DFT results

With r2SCAN meta-GGA, we obtain for NiUSe3(010) in Pnma (top layer half a plane of Ni, then Se) a surface energy σ of 0.57 J m-2.
Calculations on Ba5Hf4S13(100) in I4/mmm (top layer Ba5Hf4S13, then Ba5Hf4S13) with r2SCAN+rVV10 yield a surface energy σ of 0.68 J m-2.